Computed values

When rhombohedral AsCa$_2$I [R$\bar{3}$m] (at a temperature of 300 K) is calculated with r2SCAN+rVV10, the third-order anharmonic force in classically sampled thermal configurations as a percent of the harmonic force is 19, the percent 4-phonon contribution to τ⁻¹ of heat-carrying phonons is 13 and the tunnelling contribution as a percentage of thermal conductivity is 3.